Simulation summary

1. Ni3AuSn6 (11-20) (R-3m), 4.3 Å film: r2SCAN meta-GGA work function 4.44 eV
2. Zr3CoSi2 (Pnma), (001) surface, 10.3 Å film: DFT-LDA work function 4.28 eV
3. LaIrGeN, thin (100)-oriented layer, about 10 Å thick (on the ordered crystal's own axes), with Ru for the outermost Ir: HSE06 hybrid DFT work function 3.44 eV
4. Mg4Pt2Ag (0001) (R-3m), 14.2 Å film: r2SCAN meta-GGA work function 3.18 eV
5. TiTaNi2Si2 (Amm2), (010) surface, 5.9 Å film: HSE06 hybrid DFT work function 4.45 eV
6. MgCuSb (10-10) (P63mc), 3.7 Å film: HSE06 hybrid DFT work function 4.52 eV
7. CaMgY2 (110) (P4/mmm), 5.3 Å film: HSE12s work function 3.08 eV
8. LaPtAuSi2 (P4/nmm), (100) surface, 10.8 Å film: HSE06 hybrid DFT work function 4.14 eV
9. L10 NbIr (101), 9.1 Å film: rVV10 (remark: doubtful: the cells may differ in a second way, such as a distortion that only some of them made, so their differences needn't come from the stated change) work function 4.84 eV
10. Bi2Sb2STe5, neutral Sb-on-Te antisite (site 1 of 5) in a sheet, 20-atom cell: r2SCAN+D3(BJ) (remark: doubtful) work function 5.25 eV
11. AgInBi (001) (Immm), 11.7 Å film: DFT (PBEsol) work function 4.30 eV
12. GeSiCSn (100) (Pmm2), 12.6 Å film: r2SCAN meta-GGA work function 4.78 eV
13. PdCo2Ta4Se12, neutral Ta-on-Co antisite in a sheet, 38-atom cell: r2SCAN meta-GGA (remark: doubtful) work function 4.94 eV
14. La4InGa2 (R-3m), (10-11) surface, 8.9 Å film: HSE06 hybrid DFT work function 2.86 eV
15. ZrAg4 (110) (I4/m), 9.2 Å film: DFT (PBEsol) work function 4.54 eV
16. Sr3Cu2Ge3 (001) (Cmcm), 7.9 Å film: HSE12s work function 3.57 eV
17. MgRh2Ni (I-4m2), (100) surface, 5.6 Å film: DFT (PBEsol) work function 4.55 eV
18. FeSn, (10-11) film, about 8 Å thick, with In for the outermost Sn: HSE06 hybrid DFT (remark: doubtful) work function 4.35 eV
19. Zr4NbZn5 (110) (P4/mmm), 7.1 Å film: HSE06 hybrid DFT work function 4.15 eV
20. SrAuCuGe2 (100) (I-4m2), 10.9 Å film: DFT-LDA work function 3.84 eV
21. Zr6InC (11-20) (R-3), 4.3 Å film: r2SCAN meta-GGA work function 3.40 eV
22. Mn3Si4 (I4/mmm), (001) surface, 9.2 Å film: HSE06 hybrid DFT work function 4.06 eV
23. WNi2 (10-10) (P6/mmm), 3.5 Å film: AM05 work function 4.71 eV
24. CuSn4 (100) (P4/nbm), 12.6 Å film: r2SCAN meta-GGA (remark: doubtful: the cells may differ in a second way, such as a distortion that only some of them made, so their differences needn't come from the stated change) work function 4.20 eV
25. Nb3MoRu2 (110) (P4/mmm), 4.5 Å film: DFT (PBEsol) work function 4.43 eV
26. Co8Al (I4/mmm), (110) surface, 10.5 Å film: DFT (PBEsol) work function 4.81 eV
27. Ti2Pd3 (010) (Cmcm), 7.0 Å film: DFT (PBEsol) work function 4.40 eV
28. YAuSi (P63mc), (11-20) surface, 6.4 Å film: r2SCAN meta-GGA work function 4.26 eV
29. Pt5Al (010) (Cmmm), 11.7 Å film: DFT (PBEsol) work function 5.53 eV
30. InSnSb (11-20) (P3m1), 6.4 Å film: r2SCAN+SOC work function 3.99 eV
31. Y5Ir4Ni (110) (P4/mmm), 4.7 Å film: HSE06 hybrid DFT work function 3.21 eV
32. YScRuAg (110) (P4mm), 4.7 Å film: HSE12s+SOC work function 3.36 eV